formula; symmetry; case; theory; remark; surface energy σ [J m⁻²]
gold indium gallium oxide Au₂InGaO₄; #164; (011̄1) surface plane; r2SCAN; -; 0.94
strontium titanium tantalum oxide Sr₃TiTa₄O₁₅; #7; (010) surface plane; r2SCAN; -; 1.08
defect chalcopyrite CdAl₂Se₄; #82; (121) surface plane; r2SCAN+rVV10; -; 0.69
Fe-Ni compound Fe₂Ni₃; #12; (110) surface plane; r2SCAN; -; 2.53
KHg(OCN)₃; #62; (210) surface plane; r2SCAN; -; 0.13
spinel MgRh₂O₄; #227; (100) surface plane; r2SCAN; may be polar; 1.92
MgAs2; I4122; (110) surface; r2SCAN; perhaps lowered by a distortion; 0.94
Ga2SiS; I-42d; (101) surface; r2SCAN+rVV10; -; 0.95
zinc iron chromium oxide Zn₂Fe₃CrO₈; #166; (101̄1) surface plane; r2SCAN+U; -; 1.60
calcium tin oxide Ca₆SnO₈; #225; (311) surface plane; r2SCAN; -; 1.44
Au-In-Pb compound Au₄In₃Pb₃; #156; (112̄0) surface plane; r2SCAN; -; 0.60
barium aluminum titanium oxide Ba₃Al₁₀TiO₂₀; #12; (001) surface plane; r2SCAN; may be polar; 1.65
Fe2CuGe2; Pnma; (001) surface; r2SCAN; -; 1.26
Ra₃Sr₃Sb₂N₂; #194; (112̄2) surface plane; r2SCAN+rVV10; -; 0.74
La3ZnO; Imma; (101) surface; r2SCAN+rVV10; -; 1.04
tantalum chromium boride Ta₂CrB₂; #127; (221) surface plane, NM calculation; r2SCAN; -; 3.93
AgCu2AsTe4; I-42m; (211) surface; r2SCAN+rVV10; -; 0.43
ThGeSe; I4/mmm; (001) surface; r2SCAN; -; 0.41
magnesium titanium oxide Mg₂Ti₃O₈; #186; (112̄0) surface plane; r2SCAN; -; 1.37
ZnRh2O4; Fd-3m; (311) surface; r2SCAN+rVV10; -; 2.12
Ca₃AsP₂; #189; (112̄0) surface plane; r2SCAN+rVV10; -; 0.92
yttrium hafnium cobalt arsenide YHfCoAs₂; #186; (101̄4) surface plane, NM calculation; r2SCAN; may be polar; 1.50
BaGa₂SiS₆; #1; (110) surface plane; r2SCAN; -; 0.46
barium thulium nickel oxide BaTm₂NiO₅; #71; (011) surface plane; r2SCAN+U; -; 1.23